DFT results

| formula | symmetry | case | functional | remark | result |
|---|---|---|---|---|---|
| WB2S4 | R-3m | - | r2SCAN+rVV10 | - | formation energy per atom -0.66 eV atom⁻¹ |
| BeAl2Ta2O9 | No. 9 | (100) surface plane | r2SCAN | may be polar | surface energy γ 1.54 J/m^2 |